Computed values

| crystal | symmetry | case | functional | remark | result |
|---|---|---|---|---|---|
| BaZn2Bi2(100) surface | I4/mmm, no. 139 | 5.0 Å thin film | PBEsol | - | specific surface energy 0.5 J m⁻² |
| RhSb | Pnma | (001) surface, 6.3 Å film | r²SCAN | - | specific surface energy 1.0 J m⁻² |
| Zr2O | P-3m1, no. 164 | neutral O monovacancy, 27-atom cell, O-rich growth conditions | HSE06 | doubtful: it includes the strain energy of another functional's geometry | formation energy 5.1 eV |
| CaV2Ga4(101) surface | I4/mmm, no. 139 | 4.0 Å thin film | rMS-RPBEl | - | mean density of states in a window of roughly ±0.2 eV centred on EF 0.928 states/eV per atom |
| MgPt6Sn | P4/mmm, no. 123 | - | HISS | - | mean density of states in a window of roughly ±0.4 eV centred on EF 0.470 states/eV per atom |
| Ti2CoCu2 | I4/mmm, no. 139 | - | MACE-MPA-0 (machine-learned potential) | - | average volume per atom 14 A^3/atom |
| InGaS2Se | Cmc21 | sheet, 3 layers | LDA | doubtful: the cell may not be fully relaxed | calculated bandgap energy 1.5 eV |
| Co2PtSi2 | - | film, in (100) orientation,, ~13 Å thick, indexed on the ordered crystal's axes, outermost Co replaced by Ir | rev-vdW-DF2 | - | mean density of states in a window of roughly ±0.2 eV centred on EF 0.644 states/eV per atom |